First-principles data

With r2SCAN, we obtain for Ce2Y3PuS6 in C2/m, no. 12 a μ_0M of 0.34 T and a spin polarization at E_F of 23 %. With r2SCAN+U+rVV10, we obtain for Fr3MoCl6 in P-31c a μ_0M of 0.085 T. Calculations on Ac4RhO7 in C2/m, no. 12 with r2SCAN yield a μ_0M of 0.057 T and a spin polarization at E_F of -100 %. Calculations on CaV4O8 in C2/m, no. 12 with r2SCAN+U yield a μ_0M of 0.42 T and a spin polarization at E_F of 100 %. Calculations on RbTl2NpBr6 in P21/c, no. 14 with r2SCAN+U yield a μ_0M of 0.12 T. With r2SCAN, we obtain for Ba3YRu2O9 in P-3m1, no. 164 a μ_0M of 0.28 T and a spin polarization at E_F of -100 %. Calculations on Fe5Co3 in C2, no. 5 with r2SCAN yield a μ_0M of 2.46 T and a spin polarization at E_F of -25 %. Calculations on Tl5NpS4 in C2/m, no. 12 with r2SCAN+rVV10 yield a μ_0M of 0.16 T and a spin polarization at E_F of 49 %. Calculations on CsMn4O8 in C2/m, no. 12 with r2SCAN+U yield a μ_0M of 0.28 T. With r2SCAN, we obtain for Fe5Pt4 in I4/mmm, no. 139 a μ_0M of 1.58 T and a spin polarization at E_F of -23 %. Calculations on Ba2UBe2As4 in C2/m, no. 12 with r2SCAN yield a μ_0M of 0.10 T and a spin polarization at E_F of 99 %. With r2SCAN, we obtain for RaCoAm2S5 in I4/mcm, no. 140 a μ_0M of 0.51 T and a spin polarization at E_F of 100 %.